DFT results

CsCl-type CoSi [Pm-3m], Al substituting for Co, 1 in 16
functional: r2SCAN+rVV10
substitution energy: 3.6 eV

Al₇P₂As₅ [Imm2], silicon-for-arsenic substitution (site 3 of 3), site fraction 1/10
functional: DFT-LDA
remark: doubtful: it includes the strain energy of another functional's geometry
substitution energy: 2.3 eV

Al₂Sr₃Si₂ [C2/m], cadmium-for-aluminum substitution, site fraction 1/10
functional: HSE06 hybrid DFT
substitution energy: 0.3 eV

4H-ZnS [P63mc], As substituting for Zn (site 2 of 2), 1 in 16
functional: DFT (PBEsol)
substitution energy: 3.8 eV

Cu₂CaO₃ [Pmmn], palladium-for-copper substitution, site fraction 1/16
functional: HSE06 hybrid DFT
remark: doubtful: it includes the strain energy of another functional's geometry
substitution energy: 0.0 eV

Ba2BiTaO6 [R-3], Ru substituting for Ta, 1 in 4
functional: r2SCAN meta-GGA
substitution energy: 7.2 eV

Sn₄FeMn [I422], chromium-for-manganese substitution, site fraction 1/4
functional: r2SCAN meta-GGA
substitution energy: 0.4 eV

FeRb₃O₃ [C2/m], fluorine-for-oxygen substitution (5-fold site), site fraction 1/12
functional: DFT (PBEsol)
substitution energy: -0.9 eV